{"compound": "beta-silicon nitride", "system": "B substitutional on Si paired with a C substitutional on Si (B_{Si}–C_{Si}), net spin 1 μB at charge 0 and 0 μB at charge -1, in a metastable form at charge 0", "method": "DD-r2SCAN", "remark": "the pair isn't bound at some charges; such values missed their lab check", "relaxation energy (charge 0, from the geometry of charge -1) [eV]": 0.83, "Huang Rhys factor (charge 0, from the geometry of charge -1)": 11, "effective phonon energy (charge 0, along the 0/-1 configuration coordinate) [meV]": 63, "relaxation energy (charge -1, from the geometry of charge 0) [eV]": 1.03, "Huang Rhys factor (charge -1, from the geometry of charge 0)": 13, "effective phonon energy (charge -1, along the 0/-1 configuration coordinate) [meV]": 75}
{"compound": "nitrogen vacancy with an added hydrogen atom near the interface of Si3N4 deposited on the polar faces of Al0.25Ga0.75N", "system": "1.4 Å into the Al0.25Ga0.75N from interface 1, the metal face, (0001), of Al0.25Ga0.75N against Si3N4", "method": "DFT-r2SCAN", "remark": "one site in one model; one charge is only metastable; the passivant doesn't stay bonded at the defect; its depth differs with its charge; the same calculation in HSE06 missed its lab check", "transition level above valence band of Al0.25Ga0.75N (+4/+2) [eV]": -0.23}
{"compound": "h-BN", "space_group": "P63/mmc", "system": "C on B's site, net spin 1 μB at charge 0 and 0 μB at charge -1", "method": "HISS", "remark": "such barriers missed their lab check, and real ones can be far lower", "classical capture barrier from the configuration-coordinate curves (electron capture at charge 0) [eV]": 0.09, "Marcus capture barrier (electron capture at charge 0) [eV]": 0.10}
{"compound": "B on Si's site near the interface of Si3N4 on Si(001)", "system": "0.7 Å into the Si from interface 1", "method": "TASK", "remark": "one site in one model; shallow levels aren't counted; includes a wider rearrangement of the stack", "stable charge with the Fermi level at the VBM of Si [e]": 1, "stable charge with the Fermi level at the CBM of Si [e]": -1}
{"compound": "alpha-cristobalite SiO2 (101) surface carrying 4.9 × 10¹⁴ single silanols/cm²", "system": "band of the O-H stretch of weakly hydrogen-bonded OH bonded to Si (the higher in wavenumber of 2 such; 2 modes per cell) at the reacting site before the step O-H* + Ru(EtCp)(dmpd) → O-Ru(dmpd)* + EtCpH (dmpd = 2,4-dimethylpentadienyl), 1.6 nm² cell", "method": "DFT-PBEsol", "remark": "such values missed their lab check in r2SCAN+rVV10", "harmonic wavenumber (intensity-weighted mean) [cm-1]": 3588}
{"compound": "clean hexagonal La2O3(0001) slab", "system": "ordered monolayer of the thiol C8H18S (R-SH → RS* + H*, R = octyl, H* on a surface anion), 3.74 molecules per nm², 2 per cell", "method": "rev-vdW-DF2", "remark": "this kind of calculation missed its lab check; such tilts were far too large; includes a rearrangement of the surface", "mean tilt of the tails from the surface normal [degrees]": 47}
{"compound": "tantalum nitride (TaN)", "space_group": "P-6m2, #187", "system": "Cl_{i} diffusion, at rest Cl takes a site of N and pushes that atom out, in the fastest direction, along [001], under 1 bar of Cl2, as if the solution stayed dilute and no compound formed", "method": "r2SCAN + harmonic transition-state theory", "remark": "not checked against measurements; the small cell strains the interstitial, raising its energy; the small cell strains the saddle, raising its energy; a lower path may have been missed; reaching this path from the most stable site may cost more", "log10 of the permeability in atoms/(m s) (100 °C)": -162.5, "log10 of the permeability in atoms/(m s) (400 °C)": -82.3, "log10 of the permeability in atoms/(m s) (800 °C)": -45.1}
{"compound": "O_i defect in amorphous In-Ga-Zn oxide, cation ratio In:Ga:Zn = 2:1:2", "system": "at a site where it rests at charge 0 as a peroxide ion, with O bonded to Ga at 1.97 Å, In at 2.24 Å, and O bonded to Zn at 1.98 Å, Zn at 2.00 Å, Zn at 2.43 Å, Fermi level at the conduction band minimum, against ½O2", "method": "HSE06 (relaxed in HSE06)", "remark": "a learned potential made the glass; not checked against measurements, and a related check on crystals missed; one site in one model; a lower form exists", "formation energy (charge -2) [eV]": -0.91}
{"compound": "the reaction Ni(iPr-dad)2* → Ni(iPr-dad)* + iPr-dad* on Al/Ni-terminated NiAl(110) precovered with 4.9 C2H5 per nm²", "system": "1.64 nm² cell, iPr-dad: 1,4-diisopropyl-1,4-diazabutadiene", "method": "harmonic transition-state theory on RPBE//rev-vdW-DF2", "remark": "a lower path may have been missed; may be too fast, as any rise to the separated fragments isn't counted; the reactant is unbound in this method, so this means little", "log10 of the forward rate constant in s⁻¹ (200 °C)": -12.0, "log10 of the forward rate constant in s⁻¹ (300 °C)": -7.5, "log10 of the forward rate constant in s⁻¹ (400 °C)": -4.3}
{"compound": "bixbyite indium oxide", "system": "N substitutional on O (N_{O}), charge +2, spin 1/2, about C1 symmetry, nucleus: In with 5 O at 2.14 to 2.19 Å and 1 N at 2.29 Å, 2.29 Å from the atom with the most spin", "method": "DFT-HSE06", "remark": "the isotropic part lacks core polarization", "principal ¹¹⁵In hyperfine value (smallest in size) [MHz]": -99.6, "principal ¹¹⁵In hyperfine value (middle in size) [MHz]": -106, "principal ¹¹⁵In hyperfine value (largest in size) [MHz]": -108}
{"compound": "polar orthorhombic HfO2 (space group Pca2_1) with 6.25% of the cations replaced by La and 6.25% by Ta", "system": "(001) film at +2% biaxial strain, one quasi-random Hf28La2Ta2O64 cell, uniform polarization reversal with oxygen crossing the cation planes, through Pbcm", "method": "DFT-r2SCAN", "remark": "not checked against measurements", "switching barrier [meV per formula unit]": 186.0, "energy of the reversed state relative to the start, with the dopants left in place [meV per formula unit]": 0.1, "spontaneous polarization (half the charge switched along c) [μC/cm²]": 75.7}
{"compound": "the reaction CH3CCHCCH3* → CH3CCHCCH2* + H* on Al-terminated Ni2Al3(10-11)", "method": "harmonic transition-state theory on optB88-vdW//rev-vdW-DF2", "remark": "the same calculation in rev-vdW-DF2 missed its lab check on barriers", "log10 of the forward rate constant in s⁻¹ (200 °C)": 2.8, "log10 of the forward rate constant in s⁻¹ (300 °C)": 4.5, "log10 of the forward rate constant in s⁻¹ (400 °C)": 5.8, "log10 of the backward rate constant in s⁻¹ (300 °C, per site at unit coverages)": 3.9}